According to r2SCAN meta-GGA, monoclinic Zn2Hg2S3Se [Pm] has an average electron effective mass of 0.09 m_0.
According to EV93, a 2D slab of orthorhombic silicon diphosphide [Pnma] (2 layers) has an average electron effective mass of 0.26 m_0.
At the DFT-LDA level, trigonal LiLuSTe [P3m1] (remark: doubtful) shows an average electron effective mass of 0.70 m_0.
At the HSE12s level, orthorhombic Ag2SiTe3 [Cmc2_1] shows an average electron effective mass of 0.16 m_0.
According to DFT (PBEsol), monoclinic Cs6K4CuAgSb4 [P2/m] has an average electron effective mass of 0.19 m_0.
According to BEEF-vdW, tetragonal LaBiO2Te [I4mm] has an average electron effective mass of 0.19 m_0.
According to r2SCAN meta-GGA, Cd2Zn2Hg2S5Te [P1] has an average electron effective mass of 0.12 m_0.
According to r2SCAN+D3(BJ), triclinic Al2Sn4O11 [P-1] has an average electron effective mass of 0.30 m_0.
According to mBEEF, tetragonal Th2NBiO [I-4m2] (remark: doubtful) has an average electron effective mass of 0.27 m_0.
At the mTASK level, Bi3PS3 [P21/m] shows an average electron effective mass of 0.15 m_0.
According to GAM, rhombohedral AcGaF6 [R-3m] has an average electron effective mass of 0.48 m_0.
According to PBEsol+D3, orthorhombic ordered Ba0.25Sr0.75O2 [Immm] has an average electron effective mass of 0.58 m_0.
According to r2SCAN meta-GGA, monoclinic Pb3Sn2S2Te3 [Cm] (remark: doubtful: the gap is so narrow that the bands may be inverted) has an average electron effective mass of 0.13 m_0.
At the r2SCAN+D3(BJ) level, Sb2STe2 [P2/m] (remark: doubtful: the gap is so narrow that the bands may be inverted) shows an average electron effective mass of 0.19 m_0.
At the PBEsol+D3 level, Al3B2As5 [Imm2] shows an average electron effective mass of 0.29 m_0.
At the rVV10 level, a sheet of CdHgTe2 [P21/c] (2 layers) shows an average electron effective mass of 0.13 m_0.
According to DFT (PBEsol), BeZnS2 [Pna21] has an average electron effective mass of 0.45 m_0.
At the DFT-LDA level, ZnTiO3 [Cmc21] (remark: doubtful) shows an average electron effective mass of 1.81 m_0.
According to DFT (PBEsol), orthorhombic Ga2Al3P3Sb2 [Imm2] (remark: doubtful) has an average electron effective mass of 0.37 m_0.
According to DFT (PBEsol), rhombohedral KRhTe2 [R3m] has an average electron effective mass of 0.22 m_0.
According to r2SCAN+rVV10, hexagonal SnAt2 [P6_3mc] has an average electron effective mass of 0.20 m_0.
At the HSE06 hybrid DFT level, CdInGaGeN4 [I-4] shows an average electron effective mass of 0.15 m_0.
According to DFT (PBEsol), monoclinic Al5GaP4As2 [Cm] (remark: doubtful) has an average electron effective mass of 0.32 m_0.
According to r2SCAN meta-GGA, triclinic Rb4Cd4O2SeS3 [P1] has an average electron effective mass of 0.26 m_0.